Q: What does PBE0-D3(BJ) give for the gas-phase reaction Ru(EtCp)Me(CO)2 + NH3 → RuMe(NH2)(CO)2 + EtCpH (remark: not checked against measurements; the saddle lies below the separated products; the barrier from the reactants' complex may be much higher)?
A: The one-step barrier height in enthalpy at 298 K with respect to the free reactants is 146.8 kJ/mol and the ΔS_act at 298 K, 1 bar (one step, reactants at infinite separation) is -154 J/(mol K).

Q: What does r2SCAN with a full core hole give for an O atom (of a hydroxyl; neighbours Ga at 1.92 Å (which has 4 O), In at 2.15 Å (5 O); H at 0.973 Å; 0.97 Å from the defect) at interstitial H (charge +1; as a hydroxyl; nearest metals Ga at 2.6 Å, In at 2.8 Å, Ga at 2.9 Å, Zn at 3.0 Å and Zn at 3.4 Å) in low-density amorphous InGaZnO4 (4.75 g/cm³) (remark: such values missed their lab check; a learned potential made the glass)?
A: The E_onset(with defect) − E_onset(without defect) for the same atom's O K-edge absorption is 2.54 eV and the O K-edge absorption centroid shift relative to the same atom without the defect is 0.92 eV.

Task: estimate the r2SCAN on r2SCAN+rVV10 geometries result for a Si atom (in C2H7OSi; bonded to O and 2 C, and to O of the surface) of the adsorbed product of the step O-SiMe2(NMe2)* + H2O → O-SiMe2(OH)* + HNMe2 (earlier: SiMe2(NMe2)2 binds at O-H and loses NMe2 as HNMe2) on hydroxylated α-Al2O3 (0001) facet with bridge-bonded OH at a surface concentration of 15.3/nm² (at a coverage of 0.73/nm²) (remark: the product may have lower forms).
Answer: initial-state Bader charge of Si (no core hole) 3.00 e, Bader charge on Si in the core-hole state, including the charge of the hole 2.63 e and gain in QTAIM electron population of the adsorbate due to the core hole (exaggerates the charge transfer) 0.27

Q: What does DFT (r2SCAN) give for layered hexagonal AlN doped with 8.33 cat% Gd, held flat (Al44Gd4N48 SQS supercell, one configuration, coherent with wurtzite (0001) at 0% biaxial strain) (remark: not checked against measurements)?
A: The cell parameter a is 3.173 Å and the c lattice parameter is 4.585 Å.

Task: estimate the LAK on r2SCAN geometries result for N-site-doped GaN (P63mc, [O]/([O]+[N]) = 2.78%, N_O = 1.2×10²¹ cm⁻³) (non-SOC calculation, ordered array of neutral impurities, host at its undoped r2SCAN lattice constants) (remark: not checked against measurements).
Answer: ratio of free-electron concentration to dopant concentration 1

Task: estimate the harmonic transition-state theory on optB88-vdW//rev-vdW-DF2 result for the reaction cyclo[C(CHCH2)CHCHCHCH]* + O* → cyclo[C(CHCH)CHCHCHCH]* + OH* on Ru(10-11) (remark: the same calculation in rev-vdW-DF2 missed its lab check on barriers).
Answer: log10(kf/s⁻¹) at 200 °C, per site at unit coverages -1.1, log10(kf/s⁻¹) at 300 °C, per site at unit coverages 1.4, log10(kf/s⁻¹) at 400 °C, per site at unit coverages 3.1 and log10 kb (s⁻¹ per site, unit coverages) at 300 °C 4.3

Q: What does LC-ωPBE-D3(BJ)/SMD//B3LYP-D4 give for H3PO4-induced Ge–O bond rupture in the germanium model cluster Ge(GeH3)3–OH in aqueous media (extra explicit waters: 3, etchant: 1 M, mechanism: direct (no adduct), path: alternative to the lowest found) (remark: this method missed its lab check; rough, as a constrained structure stands in for a saddle)?
A: The Δ‡G at 25 °C (greatest increase from the reactants or any preceding local minimum) is 59.3 kJ/mol.

Q: What does CCSD(T)//PBE0-D3(BJ) give for the gas-phase reaction Al(CH3CH2CH2CH2)(CH3)2 → AlH(CH3)2 + CH3CH2CHCH2 (remark: the same calculation in ωB97M-V missed its lab check on main-group barriers)?
A: The single-step activation enthalpy at 298 K is 121.3 kJ/mol.

Q: What does DD-RSH-CAM give for Hf at a substitutional site in cubic diamond (carbon) (remark: spin-orbit coupling matters here, and is left out; less sure for a partly filled d or f shell)?
A: The trap level Et − Ev (+/0) is 0.70 eV and the trap depth Ec − Et (+/0) is 4.86 eV.

Task: estimate the CCSD(T)//ωB97X-D3(BJ) result for the ionizing collision of an electron with a free SiCl2(SH) molecule producing SiCl(SH) + Cl⁺ + 2e (remark: not checked against measurements).
Answer: thermochemical threshold Eth(0 K) 15.65 eV

Task: estimate the rev-vdW-DF2 result for the reaction CH3C(CH3)NC(CH3)N* → CH3C(CH2)NC(CH3)N* + H* on Al/Ni-terminated NiAl(110) (remark: this method missed its lab check).
Answer: forward barrier Ea,fwd, referenced to the adsorbed reactant 0.69 eV

Q: What does transition-state theory on optB88-vdW//r2SCAN+rVV10 give for bis(ethylcyclopentadienyl)ruthenium adsorbed on a full inhibitor layer of hexamethyldisilazane (bound by SiMe3(NHSiMe3) → Si2C6H18N* + ½ H2; 1.7 per nm²) on bare TiN(100) (1.78 nm² cell) (remark: not checked against measurements; its electronic state is in doubt; with estimated vibrations)?
A: The Ea(molecular desorption, 250 °C) in the Arrhenius rate law is 1.13 eV, the base-10 logarithm of the rate constant for desorption of the intact molecule in s⁻¹ at 150 °C is 4.7, the base-10 logarithm of the rate constant for desorption of the intact molecule in s⁻¹ at 250 °C is 7.3 and the base-10 logarithm of the rate constant for desorption of the intact molecule in s⁻¹ at 350 °C is 9.1.

Q: What does PBEsol + Landauer transport give for the Σ7 (41-50) twin boundary in WC-type TaN (remark: the same calculation in r2SCAN missed its lab check on pure metals' clean boundaries; a lower structure may exist; sensitive to the cell, as the crystal has few channels)?
A: The specific resistance is 94.0 fΩ m², the average electron reflection coefficient is 81.0 % and the Landauer conductance divided by cross-sectional area is 0.008618 ×10¹⁵ S/m².

Q: What does DFT-LDA give for the polar Pca2₁ phase of ZrO2 with 6.25 cat.% C (fully relaxed, one Zr30C2O64 special quasirandom structure (SQS), single-domain, x_1 along the long axis and x_3 along P, with P referenced to fluorite) (remark: not checked against measurements)?
A: The elastic constant C11 is 361 GPa, the elastic constant C22 is 359 GPa, the elastic constant C33 is 370 GPa, the elastic constant C23 is 130 GPa, the elastic constant C13 is 127 GPa and the elastic constant C12 is 143 GPa.

Task: estimate the hybrid DFT (HSE06) result for O-site P in alpha-quartz silica (P3_221, no. 154) (total magnetic moment 1 μB for q = 0 and 0 μB for q = -1).
Answer: mass-weighted displacement ΔQ between charge states 0 and -1 1.82 amu^½ Å and largest atom displacement on changing charge state, 0/-1 0.13 Å

Task: estimate the LDA + Kubo-Greenwood on PBEsol geometries result for antisite disorder in Mo3Al (Pm-3n, no. 223) (direction-averaged, atomic motion neglected, long-range order 0.75, ordered limit 1, random limit 0) (remark: not checked against measurements).
Answer: residual resistivity ρ0 116 μΩ cm